First-principles data

At the r2SCAN level, BaH(OH) (space group Pnma) shows a density of 4.60 g/cm³, an energy above competing phases of -15 meV/atom and a cohesive energy of 3.85 eV/atom. At the rev-vdW-DF2 level, α-Sm (space group R-3m) shows a density of 7.69 g/cm³, an energy above competing phases of 0 meV/atom and a states at Fermi level of 1.22 per eV per atom. Experiment gives Sm (R-3m) a density of 7.537 g/cm³ (Sm-type, 298 K). According to r2SCAN+rVV10, NdYI3 (space group C2/m) has a density of 5.37 g/cm³ and an energy above competing phases of 53 meV/atom. According to r2SCAN+rVV10, AcIr2Al5 (space group Immm) has a density of 8.17 g/cm³, an energy above competing phases of -19 meV/atom, a cohesive energy of 5.54 eV/atom and a states at Fermi level of 0.40 per eV per atom. According to r2SCAN, Zr3TcPd2 (space group P4/mmm) has a density of 8.85 g/cm³, an energy above competing phases of 30 meV/atom, a cohesive energy of 5.86 eV/atom and a states at Fermi level of 0.66 per eV per atom. At the PBEsol level, Sr4Rh3C5 (space group C2/m) shows a density of 5.37 g/cm³, an energy above competing phases of 15 meV/atom and a states at Fermi level of 0.28 per eV per atom. At the r2SCAN level, Zr4Cd2O (space group C2/m) shows a density of 7.40 g/cm³, an energy above competing phases of 53 meV/atom, a cohesive energy of 4.84 eV/atom and a states at Fermi level of 0.79 per eV per atom. According to r2SCAN+U, SrCrO(BO3) (space group Pnma) has a density of 4.40 g/cm³ and an energy above competing phases of 50 meV/atom.